{"formula": "Co4SmB4", "sg": "P42/n, tetragonal", "xc": "r²SCAN", "maximum ρλ over the transport axes [×10⁻¹⁶ Ω m²]": 50.4}
{"formula": "AgNi3Sb8", "sg": "R-3, rhombohedral", "xc": "r²SCAN", "maximum ρλ over the transport axes [×10⁻¹⁶ Ω m²]": 26.3}
{"formula": "IrMnSrGe2", "sg": "I-4m2, tetragonal", "xc": "r²SCAN", "maximum ρλ over the transport axes [×10⁻¹⁶ Ω m²]": 90.3}
{"formula": "GaZn5Zr6", "sg": "Immm, orthorhombic", "xc": "r²SCAN", "maximum ρλ over the transport axes [×10⁻¹⁶ Ω m²]": 20.8}
{"formula": "Nb4Ta3", "sg": "I4/mmm, tetragonal", "xc": "r²SCAN", "maximum ρλ over the transport axes [×10⁻¹⁶ Ω m²]": 5.18}
{"formula": "AgV2Br6", "sg": "P-31m", "xc": "r²SCAN+U+rVV10", "maximum ρλ over the transport axes [×10⁻¹⁶ Ω m²]": 326, "spin polarization of the current [%]": 100}
{"formula": "Co4Ga3Sn", "sg": "R-3m", "xc": "r²SCAN", "maximum ρλ over the transport axes [×10⁻¹⁶ Ω m²]": 46.5}
{"formula": "AuLa4Te3", "sg": "Cmmm, orthorhombic", "xc": "r²SCAN+rVV10", "maximum ρλ over the transport axes [×10⁻¹⁶ Ω m²]": 50.8, "spin polarization of the current [%]": -7}
{"formula": "Zn2Sr5Ba4", "sg": "P2/m, monoclinic", "xc": "r²SCAN", "maximum ρλ over the transport axes [×10⁻¹⁶ Ω m²]": 156, "spin polarization of the current [%]": -17}
{"formula": "Al2Fe15Zr2", "sg": "R-3m, rhombohedral", "xc": "r²SCAN", "maximum ρλ over the transport axes [×10⁻¹⁶ Ω m²]": 20.3, "spin polarization of the current [%]": 66}
{"formula": "AlAg2Ca5", "sg": "I4/mcm, tetragonal", "xc": "r²SCAN", "maximum ρλ over the transport axes [×10⁻¹⁶ Ω m²]": 28.3}
{"formula": "Y3AgCd3Ga2", "sg": "P-62m", "xc": "r²SCAN", "maximum ρλ over the transport axes [×10⁻¹⁶ Ω m²]": 52.8}